{"compound": "Ba2SeS2", "space_group": "C2/m", "method": "PET-OMat-S (machine-learned potential)", "remark": "doubtful: the cell and its end members may not have kept one structure", "mixing enthalpy with respect to P-1 Ba2Se3 and P-1 Ba2S3 [meV atom⁻¹]": -35.44}